Simulation summary

compound; space group; method; formation energy per atom [eV/atom]; measured
tin dioxide; C2/m; r2SCAN; -1.8; SnO2 (tetragonal, P42/mnm): formation enthalpy -580.7 kJ/mol (298 K)